Computed values

[r2SCAN+rVV10] Hf6CO (P-31c), (2-1-12) surface: work function Φ = 4.07 eV
[r2SCAN] Mn2B3(010) surface (Cmcm, #63), NM calculation: work function Φ = 4.79 eV